Computed values

Formula, Space group, System, experiment, Functional, Theoretical Eg [eV]
tetragonal ZrTiZnGa, "I-4m2, No. 119", (001) in-plane biaxial strain of -2.4%, -, r²SCAN, 0.0
orthorhombic Pb3Zn2Se2Te3, "Imm2, No. 44", -, -, r2SCANh, 0.6
cubic KLaHfTiO6, "F-43m, No. 216", -, -, QSGW, 4.9
orthorhombic In2O3, "Cmc2_1, No. 36", -, "In2O3 (cubic, Ia-3): band gap = 2.8 eV (direct)", DD-PBE0, 3.8
hexagonal MoClI3, "P6_3mc, No. 186", -, -, HSE06+D3, 1.9
trigonal Fe3Co3Cu4, "P3m1, No. 156", -, -, HSE12s, 0.0
Au3TeO3F3, R3, on the lattice of Ag3TeO3F3, -, PBEsol+D3(BJ), 0.0
As2Se3, -, "two-dimensional crystal, -1.2% equibiaxial in-plane strain", -, GGA-PBEsol, 0.8